compound & space group & method & θD^el [K] \\
\hline
AgSSb & Pmn21, no. 31 & r2SCAN & 180.6 \\